Calculated properties

(01-12)-oriented rhombohedral aluminium trifluoride surface / r2SCAN meta-GGA (remark: may be polar) / surface energy σ 2.73 J/m²
(010)-oriented In2AlPS3 surface (Cm, no. 8) / r2SCAN+rVV10 / surface energy σ 0.62 J/m²
(311)-oriented Dy4NiZn surface (F-43m, no. 216), spin-paired calculation / r2SCAN meta-GGA / surface energy σ 1.19 J/m²
sinoite (disilicon dinitride oxide), (221) face / r2SCAN+rVV10 (remark: may be polar) / surface energy σ 2.77 J/m²
(110)-oriented TeSe surface (P1, no. 1) / r2SCAN+rVV10 / surface energy σ 0.24 J/m²
(211)-oriented C15b CaMgNi4 surface / r2SCAN meta-GGA / surface energy σ 1.58 J/m²
(11-23)-oriented HfTi2MnCo8 surface (R3m, no. 160) / r2SCAN meta-GGA / surface energy σ 2.62 J/m²
(011)-oriented La2Ni2Ge surface (Immm, no. 71), spin-paired calculation / r2SCAN meta-GGA / surface energy σ 0.99 J/m²
(001)-oriented AZTS surface (I-42m, no. 121) / r2SCAN meta-GGA / surface energy σ 0.38 J/m²
C12N2Br2F8 (P21/c), (12-2) surface / r2SCAN+D4 / surface energy σ 0.12 J/m²
Zr2FeCo3 (R-3m), (10-11) surface / r2SCAN meta-GGA / surface energy σ 2.40 J/m²
(100)-oriented half-Heusler LiGaSi surface / r2SCAN meta-GGA (remark: may be polar) / surface energy σ 1.01 J/m²
Cu9S5 (R-3m), (01-12) surface / DFT (PBEsol) (remark: perhaps lowered by a distortion) / surface energy σ 0.17 J/m²
TmCoO3 (Pnma), (001) surface, no spin / r2SCAN+U / surface energy σ 2.00 J/m²
(102)-oriented AgFe2InTe4 surface (I-42m, no. 121) / r2SCAN+rVV10 / surface energy σ 0.43 J/m²
NaH5P2O6 (Cc), (100) surface / r2SCAN meta-GGA (remark: may be polar) / surface energy σ 0.44 J/m²
(001)-oriented Cs2P3 surface (Fmmm, no. 69) / r2SCAN meta-GGA / surface energy σ 0.24 J/m²
Sc5Se2 (C2/c), (11-1) surface / r2SCAN meta-GGA / surface energy σ 1.02 J/m²
(310)-oriented Cs3SbS3 surface (P213, no. 198) / r2SCAN+rVV10 (remark: perhaps lowered by a distortion) / surface energy σ 0.31 J/m²
(311)-oriented Si3As4 surface (P-43m, no. 215) / r2SCAN meta-GGA (remark: may be polar) / surface energy σ 0.86 J/m²
(001)-oriented Ti2Co3Pt3 surface (Pmmm, no. 47) / r2SCAN meta-GGA / surface energy σ 2.40 J/m²
(02-21)-oriented MgNi4O8 surface (R-3m, no. 166) / r2SCAN+U / surface energy σ 1.44 J/m²
(10-12)-oriented Sc5Ge3 surface (P63/mcm, no. 193) / r2SCAN meta-GGA / surface energy σ 1.36 J/m²
(110)-oriented CaLa2SnN surface (P4/mmm, no. 123) / r2SCAN meta-GGA / surface energy σ 0.88 J/m²